Computed values

r2SCAN+SOC gives the (010) ordered In0.5Ga0.5S surface (space group C2/c) (11.9 Å thick film) an electron affinity of 5.29 eV.
DFT (PBEsol) predicts that the (10-10) surface of YSeF (space group P63/mmc) (10.5 Å film) has an electron affinity of 4.38 eV.
rev-vdW-DF2 predicts that the (11-20) ordered Ca2NBr0.5I0.5 surface (space group R-3m) (3.7 Å thick film) has an electron affinity of 2.20 eV.
DFT-LDA predicts that the (100) Br4Cs2Mg surface (space group I4/mmm) (8.0 Å thick film) has an electron affinity of 2.30 eV.
DFT (r2SCAN) predicts that the (001) MgNaO2Rb surface (space group C2/c) (6.9 Å thick film) has an electron affinity of 1.68 eV.
hybrid DFT (HSE06) gives the (110) Al3As2P surface (space group Cmc21) (11.9 Å thick film) an electron affinity of 3.59 eV.
r2SCAN+rVV10 gives a freestanding sheet of ordered HfS1.6Se0.4 (space group C2/m) (1L nanosheet) an electron affinity of 5.04 eV.
DFT (PBEsol) gives the (101) BeCu2I4 surface (space group I-42m) (5.3 Å thick film) an electron affinity of 2.43 eV.